Simulation summary

## surface reaction SiH₂Cl₂_ads → SiH₂Cl_ads + Cl_ads on single-crystal Rh(100)
harmonic transition-state theory on optB88-vdW//rev-vdW-DF2 results
remark: the same calculation in rev-vdW-DF2 missed its lab check on barriers; it probably has a faster way to split; no saddle was found on the path; a reactant or product has no intact minimum; further bonds break past the saddle
log10 of the reaction probability per collision from the gas (300 °C): 0.0

## the reaction RuCp2* → Ru(cyclo[CCHCHCHCH])(Cp)* + H* on Ru(0001) precovered with 7.5 CO per nm², 1.59 nm² cell
harmonic transition-state theory on rev-vdW-DF2 results
remark: this method missed its lab check on clean surfaces' barriers; any barrier to entering the layer is left out; may be too fast, as any rise to the separated fragments isn't counted
log10 of the reaction probability per collision from the gas (300 °C, if the layer doesn't block it): 0.0

## elementary step CH₃CH₂OH* → CH₂CH₂OH* + H* on PF₃-covered Mo(110) with 3.6 preadsorbed PF₃ per nm², 1.12 nm² surface supercell
harmonic transition-state theory on r²SCAN+rVV10//rev-vdW-DF2 results
remark: the same calculation in rev-vdW-DF2 missed its lab check on clean surfaces' barriers; any barrier to entering the layer is left out
log10 of the reaction probability per collision from the gas (300 °C, if the layer doesn't block it): 0.0

## Ir(hfac)(CO)₂(ads) → Ir(CF₃C(O)CC(CF₃)O)(CO)₂(ads) + H(ads) on Ir(211) bearing 4.4 Al atoms per square nanometre, 1.82 nm² cell, hfac: hexafluoroacetylacetonate
harmonic transition-state theory on RPBE//rev-vdW-DF2 results
remark: the barrier may be too high, as the path starts above the reactants' lowest state; may be too fast, as any rise to the separated fragments isn't counted
log10 of the reaction probability per collision from the gas (300 °C): 0.0